{"compound": "orthorhombic SnVS₄ (110)", "space_group": "Imma", "system": "4.9 Å slab", "method": "r2SCAN meta-GGA", "density of states within about 0.2 eV of the Fermi level [states/eV per atom]": 0.266, "largest spin moment on one atom [μB]": 0.508}
{"compound": "cubic NbTiPb₂O₆", "space_group": "Fm3̄m", "system": "Pb-site Bi, 1 in every 8 substituted", "method": "PET-MAD-S 1.6 (machine-learned potential)", "substitution energy [eV]": 2.15}
{"compound": "A15 IrNb₃", "system": "Ir-site Cu, 1 in every 8 substituted", "method": "r²SCAN+rVV10", "density of states within about 0.4 eV of the Fermi level [states/eV per atom]": 0.732}
{"compound": "Sc3Zn2Ga", "space_group": "P4/mmm", "method": "r2SCAN meta-GGA", "density of states within about 0.4 eV of the Fermi level [states/eV per atom]": 0.643}
{"compound": "hexagonal Ni₆PdFe", "space_group": "P6̄m2", "system": "Ni-site Pt (site 1 of 2), 1 in every 18 substituted", "method": "HSE06 hybrid DFT", "density of states within about 0.4 eV of the Fermi level [states/eV per atom]": 0.273, "spin polarisation near the Fermi level [%]": -28.31, "net spin moment of the cell [μB]": 26.63, "largest spin moment on one atom [μB]": 3.496}
{"compound": "rhombohedral Hf₃C₂ (112̄0)", "space_group": "R3̄m", "system": "9.8 Å slab", "method": "r2SCAN meta-GGA", "mean distance to the nearest neighbour [Å]": 2.191, "distance between the film's outermost nuclei [Å]": 8.021, "shortest distance between two atoms [Å]": 2.096}
{"compound": "trigonal TlCsTe (112̄0)", "space_group": "P3m1", "system": "7.5 Å slab", "method": "r²SCAN+SOC", "surface energy [J/m2]": 0.16}
{"compound": "monoclinic WMo₅Nb", "space_group": "Pm", "method": "r2SCAN meta-GGA", "density [g/cm³]": 11.21, "mean distance to the nearest neighbour [Å]": 2.725, "lattice constant a [Å]": 6.921, "lattice constant b [Å]": 4.487, "lattice constant c [Å]": 7.777, "β of the conventional cell [°]": 111.9}
{"compound": "hexagonal Sn₃Y₂La₃", "space_group": "P6₃/mcm", "system": "neutral antisite Y on the Sn sublattice, 32-atom simulation cell, with respect to the elemental phases", "method": "DFT-LDA", "remark": "doubtful: it includes the strain energy of another functional's geometry", "formation energy [eV]": 2.47}
{"compound": "NaYO2", "space_group": "C2/c", "system": "neutral H interstitial, 32-atom cell, from the pure elements", "method": "DFT (PBEsol)", "formation energy [eV]": 2.43}
{"compound": "SrNiCu2", "space_group": "R3m", "system": "neutral Cu vacancy (site 1 of 2), 32-atom cell, from the pure elements", "method": "PET-MAD-S 1.6 (machine-learned potential)", "formation energy [eV]": 1.54}
{"compound": "Co2NiAl", "space_group": "R3m", "system": "(11-20) surface, 3.8 Å film", "method": "DFT (PBEsol)", "density of states within about 0.2 eV of the Fermi level [states/eV per atom]": 1.281, "spin polarisation near the Fermi level [%]": -48.69, "largest spin moment on one atom [μB]": 1.894}
{"compound": "monoclinic Pb₅Mg₂S₇", "space_group": "C2/m", "system": "neutral antisite S on the Pb sublattice (site 2 of 3), 42-atom simulation cell, with respect to the elemental phases", "method": "vdW-DF-cx", "remark": "doubtful: it includes the strain energy of another functional's geometry", "formation energy [eV]": 2.72}
{"compound": "KBiSSe", "space_group": "R3m", "system": "(11-20) surface, 10.4 Å film", "method": "HSE06 hybrid DFT", "electron affinity [eV]": 2.87}
{"compound": "orthorhombic CdAg₂GeS₄", "space_group": "Pmn2₁", "system": "S-site Se (site 2 of 3), 1 in every 16 substituted", "experiment": "undoped CdAg2GeS4 (orthorhombic, Pna2_1, Pna21): band gap 2.32 eV", "method": "HSE06 hybrid DFT", "calculated widest gap near the Fermi level [eV]": 1.640, "calculated gap between filled and empty levels [eV]": 1.640}
{"compound": "orthorhombic ZnSr₂O₃", "space_group": "Immm", "system": "neutral O vacancy (next to 2 Zn), 30 atoms per supercell", "method": "r²SCAN0", "calculated widest gap near the Fermi level [eV]": 1.570, "calculated gap between filled and empty levels [eV]": 1.404}
{"compound": "AlBNP", "space_group": "P3m1", "method": "HSE06 hybrid DFT", "volume [Å³/atom]": 11.4}
{"compound": "B1 PbS", "system": "Pb-site Mo, 1 in every 16 substituted", "experiment": "undoped PbS (Fm-3m): band gap 0.4 eV (bulk)", "method": "M08-HX", "remark": "doubtful: the moment doesn't fit the electron count, so bands are partly filled on this k-mesh", "calculated widest gap near the Fermi level [eV]": 1.821, "calculated gap between filled and empty levels [eV]": 0.000, "net spin moment of the cell [μB]": 3, "largest spin moment on one atom [μB]": 2.638}
{"compound": "monoclinic Ga₄In₄N₇As", "space_group": "Pm", "method": "r2SCAN meta-GGA", "density of states within about 0.4 eV of the Fermi level [states/eV per atom]": 0.054}
{"compound": "monoclinic Al₃In₂P₂As₃ (100)", "space_group": "C2", "system": "18.2 Å slab", "method": "HISS", "ionization potential [eV]": 5.22}
{"compound": "monoclinic InAgTi (100)", "space_group": "C2/m", "system": "14.3 Å slab", "method": "DFT-LDA", "calculated band gap [eV]": 0.00}
{"compound": "monoclinic Al₂InN₂P", "space_group": "Cm", "system": "neutral interstitial P, 36 atoms per supercell", "method": "HSE06 hybrid DFT", "calculated widest gap near the Fermi level [eV]": 0.673, "calculated gap between filled and empty levels [eV]": 0.000}
{"compound": "monoclinic Zn₅Cd₃S₅Se₃", "space_group": "Pm", "system": "Se-site Bi (next to 3 Cd and 1 Zn), 1 in every 6 substituted", "method": "r2SCAN meta-GGA", "remark": "doubtful: the moment doesn't fit the electron count, so bands are partly filled on this k-mesh", "net spin moment of the cell [μB]": 0.778, "largest spin moment on one atom [μB]": 0.204}
{"compound": "rhombohedral CuPt₄Se₈", "space_group": "R3̄m", "system": "Se-site S (3-fold site), 1 in every 16 substituted", "method": "r2SCAN meta-GGA", "remark": "doubtful: the k-mesh, or the interpolation on it, may be too coarse", "density of states within about 0.4 eV of the Fermi level [states/eV per atom]": 0.252}
{"compound": "V7Ge", "space_group": "I4/mmm", "system": "(100) surface, 10.5 Å film", "method": "HSE06 hybrid DFT", "work function [eV]": 4.58}
{"compound": "rhombohedral Ga₃Ag₃Mg (112̄0)", "space_group": "R3̄m", "system": "8.3 Å slab", "method": "HSEsol", "remark": "doubtful: it includes the strain energy of another functional's geometry", "surface energy [J/m2]": 0.87}
{"compound": "trigonal Al₃CuNiPdY₃", "space_group": "P3", "system": "neutral antisite Pd on the Al sublattice, 27-atom simulation cell, with respect to the elemental phases", "method": "MACE-MPA-0 (machine-learned potential)", "formation energy [eV]": -0.13}
{"compound": "Ba2LaTaO6", "space_group": "R-3", "system": "Bi substituting for Ba, 1 in 6", "method": "r2SCAN meta-GGA", "substitution energy [eV]": 6.10}
{"compound": "tetragonal PdNa₂H₄", "space_group": "I4/mmm", "system": "Pd-site Fe, 1 in every 4 substituted", "method": "MS0", "remark": "doubtful: it includes the strain energy of another functional's geometry", "substitution energy [eV]": 2.43}
{"compound": "tetragonal Na₂CsSbSe₄", "space_group": "I4̄2m", "method": "B3PW91", "calculated widest gap near the Fermi level [eV]": 3.034, "calculated gap between filled and empty levels [eV]": 3.034}
{"compound": "orthorhombic CuAsSe (100)", "space_group": "Pnma", "system": "5.8 Å slab", "method": "HSE06 hybrid DFT", "remark": "doubtful: it includes the strain energy of another functional's geometry", "surface energy [J/m2]": 0.27}
{"compound": "hexagonal GaRuSc", "space_group": "P6̄2m", "system": "neutral antisite Sc on the Ru sublattice, 27 atoms per supercell", "method": "DFT (PBEsol)", "density of states within about 0.4 eV of the Fermi level [states/eV per atom]": 0.595}